Compound  Case  Method  Remark  Result
amorphous Hf2Si2O5N2 network  reaction Si-O + H2O → Si-OH + H-O of one molecule with one Si-O bond, at one 1.7 Å bond picked as typical, with the attacked Si bonded to 3 O and 1 N, and the leaving O to 2 Si and 1 Hf at angles of 121° and 127° to the bond, with the molecule beside it, before it reacts  r2SCAN+rVV10  a learned potential made the glass; other bonds change too  Si–O distance (attacked atom to leaving atom) 1.72 Å; Si···O separation of the attacked centre and the guest molecule's O 3.37 Å; distance of the transferred hydrogen atom from the molecule's oxygen atom 0.98 Å; d(O_leaving–H_transferred) 2.65 Å
amorphous Si3N4 with surface densities of 4.3 NH2 and 4.3 NH per nm²  reaction [C2H3O2]* + HfCp(OMe)3 → OMe* + [C2H3O2]Hf(C5H5)(OMe)2 (HfCp(OMe)3 = (cyclopentadienyl)trimethoxohafnium) at a full inhibitor layer of acetic acid (bound by AcOH + NH2* → C2H3O2* + NH3; 4.3 per nm²), 1.16 nm² supercell  r2SCAN+rVV10  not checked against measurements; a higher saddle may lie on the way; from a constrained structure, not a true saddle; its edge-sharing tetrahedra may be unusually reactive; one patch of a glass that a learned potential made; the slab has a lower form  energy of the transition state with respect to the separated reactants 0.54 eV; E_TS − E_IS, with the adsorbed state as initial state (IS) 1.37 eV
amorphous InGaZnO4 (cooled at 3 K/ps)  Zn atom (bonded to 4 O at 1.90 to 2.08 Å), defect-free, quenched sample 5  LAK on r2SCAN geometries  such values missed their lab check; a learned potential made the glass  QCC C_Q for Zn-67 -19.7 MHz
HCHO adsorbate on Mo(111)  -  r2SCAN+rVV10//rev-vdW-DF2  the same calculation in rev-vdW-DF2 missed its lab check on binding energies  free energy of adsorption with harmonic vibrational contributions at 200 °C and 10 Pa -1.19 eV; free energy of adsorption with harmonic vibrational contributions at 300 °C and 10 Pa -0.93 eV; free energy of adsorption with harmonic vibrational contributions at 400 °C and 10 Pa -0.68 eV